Simulation summary

Q: What does DFT (r2SCAN) give for CaZn5 [#191]?
A: The net spin moment is 0.0 μB per atom.

Task: estimate the DFT (r2SCAN) result for ZrSn2O6 [P-31m].
Answer: mean atomic volume 12 Å³ per atom

Q: What does DD-RSH-CAM with spin-orbit coupling give for Cs2LiAl3F12 [#166]?
A: The computed difference between the lowest direct and fundamental band gaps (E_dir − Eg) in DD-RSH-CAM is 0.00 eV.

Task: estimate the DFT (r2SCAN) result for a (10-11)-oriented surface of ScAl2B6 [#191].
Answer: vacuum work function 4.2 eV